Calculated properties

## oxygen vacancy (V_O) with adjacent aluminum-for-hafnium substitution (2 Al for 2 Hf) near the interface of amorphous In₂O₃ with amorphous HfO₂, 1.0 Å into the amorphous HfO2 from interface 1
HSE results
remark: one site in one model; a metastable level; involves a charge at which the stack's own anions bond to each other; this method missed its lab check
(+2/+1) charge transition level above the VBM of amorphous In₂O₃: 1.49 eV